Calculated properties

| Crystal | Space group | System | Theory | Remark | WF shift vs. the pristine surface [eV] |
|---|---|---|---|---|---|
| Cu | Fm-3m | adsorbed atomic Cl on the (111) surface, unreconstructed, with the B step (close-packed, with a triangular microfacet), on the vicinal (332) surface with terraces 11.7 Å wide, one Cl per 7.6 Å of step, with Cl in the terrace's middle, in an hcp hollow, bonded to 3 Cu of the terrace | PBEsol | converged only to about 0.04 eV | 0.08 |
| Ru | P63/mmc | solute Al on the (0001) surface, unreconstructed, with the A step (close-packed, with a square microfacet), on the vicinal (01-19) surface with terraces 10.5 Å wide on average, between A and B steps in turn, one Al per 8.1 Å of step, with Al in place of a top-layer Ru atom in the terrace's middle | PBEsol | converged only to about 0.04 eV | -0.02 |